CuAl in contact with silicon(111) by r²SCAN => energy per unit interface area 0.79 J m⁻²
Hf3La/hafnium silicate interface by r²SCAN (remark: a learned potential made the glass; this method failed a lab check: effective work function on HfO₂) => eWF 3.747 eV